Calculated properties

alpha-cristobalite-like CO2 (space group P41212), (100) surface, 4.0 Å film by PBEsol -> CBM depth below vacuum 3.38 eV
NaInS$_{2}$(11$\bar{2}$0) surface (space group #166), 7.6 Å film by PBE -> CBM depth below vacuum 3.44 eV
layered perovskite caesium antimony bromide, magnesium replacing antimony (Mg$_{Sb}$), 25% Mg by revPBE+D3(BJ) (remark: doubtful) -> net magnetic moment of the simulation cell (spin only) 0.060 μB, maximum site-projected spin moment 0.007 μB
As$_{2}$Sb$_{2}$Se$_{3}$Te$_{3}$, neutral antimony vacancy (V$_{Sb}$) (next to 3 Se and 2 Te) in a sheet, 30-atom cell, from the pure elements by PBE -> defect formation enthalpy ΔH$_{f}$ 1.24 eV
Al$_{2}$NP(11$\bar{2}$0) surface (space group #160), 8.6 Å film by r2SCAN (remark: doubtful: it includes the strain energy of another functional's geometry) -> E$_{surf}$ 0.52 J m⁻²
MoO3-II (space group P21/m), sheet, 2 layers by rev-vdW-DF2 -> hole conductivity effective mass (directional harmonic mean) 1.196 mₑ
K$_{2}$Au$_{3}$, thin film exposing the (100) face, about 7 Å thick, with Ag for the outermost Au by PBEsol+D3(BJ) (remark: doubtful) -> average DOS within approximately ±0.2 eV of the Fermi level 0.306 states/eV per atom
ordered Hf$_{0.5}$Zr$_{0.5}$O$_{2}$(010) surface (space group #7), 5.0 Å film by PBEsol -> CBM depth below vacuum 3.80 eV
Mn$_{2}$InB$_{2}$(100) surface (space group #65), 7.2 Å film by PBEsol (remark: doubtful) -> work function 4.61 eV
Mn$_{3}$ZnF$_{8}$ (space group #10) by SevenNet-0 (machine-learned potential) -> atomic volume 13.4 Å³ per atom
tetragonal scheelite BiVO4 (space group I41/a), (001) surface, 8.7 Å film by PBEsol -> CBM depth below vacuum 5.25 eV
ordered Ge$_{0.75}$Si$_{0.25}$ (space group #186), arsenic replacing germanium (As$_{Ge}$) (next to 1 Ge and 3 Si), under -1.6% of biaxial strain in the (0001) plane, 1 in 24 by PET-OMat-S (machine-learned potential) -> substitution energy E$_{sub}$ 0.28 eV
fluorite-type nickel disilicide(111) surface, 15.6 Å film by PBEsol -> average DOS within approximately ±0.2 eV of the Fermi level 0.319 states/eV per atom
fluorite-type CoSi2 (space group Fm-3m), Sn substituting for Si, 1 in 16 by LDA -> average DOS within approximately ±0.4 eV of the Fermi level 0.344 states/eV per atom
zinc-blende aluminium phosphide by LDA -> E$_{f}$ -0.61 eV per atom [experiment: formation enthalpy = -167 kJ/mol (zinc blende, 298 K)]
PbZnSe$_{2}$ (space group #160), two-dimensional structure, 1 layer by MS2 -> CBM depth below vacuum 4.49 eV
ordered Zn$_{0.125}$Cd$_{0.875}$Te (space group #156) by r2SCAN -> theoretical band gap 1.35 eV
WMoS4 (space group P-3m1), Bi substituting for Mo, 1 in 8 by HSE06 (remark: doubtful: the step to a band edge, which was taken from another method's bands, may not hold here) -> theoretical E$_{LUMO}$ − E$_{HOMO}$ 0.000 eV
Sc$_{3}$Zn$_{2}$InO$_{8}$ (space group #8) by PBE0 -> theoretical max. energy gap near E$_{F}$ 4.770 eV, theoretical E$_{LUMO}$ − E$_{HOMO}$ 4.770 eV
orthorhombic molybdenum nickel boride(010) surface, 9.0 Å film by PBE -> average DOS within approximately ±0.2 eV of the Fermi level 0.469 states/eV per atom
Ga4Al2P3Sb2As (space group Cm) by PBE -> hole conductivity effective mass (directional harmonic mean) 0.144 mₑ, Ga$_{4}$Al$_{2}$P$_{3}$As$_{3}$–Ga$_{4}$Al$_{2}$P$_{3}$Sb$_{3}$ mixing energy (Cm endmembers as reference) 1.676 meV per atom
SnSi$_{2}$CGe$_{2}$(11$\bar{2}$0) surface (space group #156), 5.6 Å film by LDA -> E$_{surf}$ 1.25 J m⁻²
LaRu$_{2}$Si$_{2}$ (space group #139), neutral lanthanum vacancy (V$_{La}$), 25-atom cell by rev-vdW-DF2 -> average DOS within approximately ±0.4 eV of the Fermi level 0.503 states/eV per atom
Li2ZnOSe (space group P4/mmm), Pb substituting for Li, 1 in 16 by PBE+D3(BJ) -> theoretical E$_{LUMO}$ − E$_{HOMO}$ 0.000 eV
MgSn$_{3}$O$_{4}$ (space group #107), two-dimensional structure, 1 layer by HSE06@PBE (remark: doubtful) -> CBM depth below vacuum 1.74 eV
Mg$_{5}$CdO$_{6}$ (space group #12) by PBE -> minimum interatomic distance 2.068 angstrom
ZrTa$_{2}$C$_{3}$(100) surface (space group #11), 5.5 Å film by PET-OMat-S (machine-learned potential) -> E$_{surf}$ 2.94 J m⁻²
MgZnSn$_{2}$O$_{6}$ (space group #146), neutral tin antisite on the zinc site (Sn$_{Zn}$), 40-atom cell, from the pure elements by PBE (remark: doubtful: it includes the strain energy of another functional's geometry) -> defect formation enthalpy ΔH$_{f}$ 2.59 eV
ordered AlP$_{0.4}$As$_{0.6}$ (space group #160), neutral arsenic vacancy (V$_{As}$) (site 3 of 3), 40-atom cell by PBE (remark: doubtful: the moment doesn't fit the electron count, so bands are partly filled on this k-mesh) -> net magnetic moment of the simulation cell (spin only) 0.778 μB, maximum site-projected spin moment 0.194 μB
1T-hafnium disulphide (space group #164) by PBE+D3(BJ) -> E$_{f}$ -1.70 eV per atom
SrCaScVO$_{6}$ (space group #82) by PW91 (remark: doubtful) -> m$_{e}$* 1.09 mₑ
Mo$_{2}$CoS$_{4}$(001) surface (space group #12), 16.1 Å film by PBE -> average DOS within approximately ±0.2 eV of the Fermi level 0.599 states/eV per atom